AuInO<sub>2</sub> (Cmcm)
functional: r²SCAN
formation energy: -1.16 eV per atom

2H delafossite YCuO<sub>2</sub>
functional: optB86b-vdW
formation energy: -2.53 eV per atom

α-Bi<sub>2</sub>O<sub>3</sub> (P2<sub>1</sub>/c)
functional: r2SCAN+D4
formation energy: -1.34 eV per atom
observed: formation enthalpy -137.1 kcal/mol (291 K)

Mo3Sb6As (I4/mmm)
functional: r2SCAN+rVV10
formation energy: -0.02 eV per atom